Computed values

Task: estimate the a collision-limit estimate on PBE0-D3(BJ) with Lindemann falloff result for the gas-phase reaction CH2CCHC(CH2)OH → CH2C(OH)CHCCH + H (remark: not checked against measurements).
Answer: upper-limit log10 k (k in s⁻¹) at 300 °C with 100 Pa of N2 as bath gas -14.0

Q: What does ωB97M-V//ωB97X-D3(BJ) give for Cl⁻ production by DEA to gas-phase SiHF2Cl with SiHF2 as the neutral fragment (remark: not checked against measurements)?
A: The thermochemical threshold Eth(0 K) is 1.48 eV.